Simulation summary

| Formula | Symmetry | System | Theory | Remark | Surface energy γ [J/m2] | observed |
|---|---|---|---|---|---|---|
| (211) tetragonal Pt5HgZn4 surface | P4/m, tetragonal | - | r2SCAN meta-GGA | - | 1.29 | - |
| (210) tetragonal Ga4GeSe4 surface | I-4, tetragonal | - | r2SCAN+rVV10 | - | 0.69 | - |
| (01-12) rhombohedral ScGaO3 surface | R-3, rhombohedral | - | r2SCAN meta-GGA | - | 1.34 | - |
| (10-10) trigonal LiCaAsO4 surface | P31c, trigonal | - | r2SCAN meta-GGA | perhaps lowered by a distortion | 1.32 | - |
| (031) monoclinic SiO2 surface | Pm, monoclinic | - | r2SCAN meta-GGA | may be polar | 2.23 | SiO2 (amorphous): mean surface energy 0.26 J/m² (siloxane (Si-O-Si) surface) |
| Ca3Mg6SnGeSi3 | P63 | (11-23) surface | r2SCAN meta-GGA | may be polar | 0.89 | - |
| (001) tetragonal AgAl3As2Se2 surface | P-4m2, tetragonal | - | r2SCAN meta-GGA | may be polar | 0.99 | - |
| (100) tetragonal CdSb2O4 surface | P4_2/mbc, tetragonal | - | r2SCAN meta-GGA | - | 0.41 | - |
| (21-31) hexagonal Cr4CN3 surface | P-6m2, hexagonal | - | r2SCAN meta-GGA | - | 2.36 | - |
| (10-17) rhombohedral BaMg4SnSb2 surface | R-3m, rhombohedral | - | r2SCAN meta-GGA | - | 0.57 | - |
| (10-11) rhombohedral AgScO2 surface | R-3m, rhombohedral | - | r2SCAN meta-GGA | perhaps lowered by a distortion | 0.97 | - |
| (011) monoclinic (NO)F·4HF surface | Cc, monoclinic | - | r2SCAN+rVV10 | - | 0.22 | - |
| (100) cubic Th3As4 surface | I-43d, cubic | - | r2SCAN meta-GGA | may be polar | 1.14 | - |
| HgZnAs4 | P41 | (103) surface | r2SCAN+rVV10 | may be polar | 0.61 | - |
| AgCu2Sc3Se6 | C2/m | (100) surface | r2SCAN meta-GGA | - | 0.38 | - |
| (112) chalcopyrite MgSnSb2 surface | - | - | r2SCAN meta-GGA | - | 0.50 | - |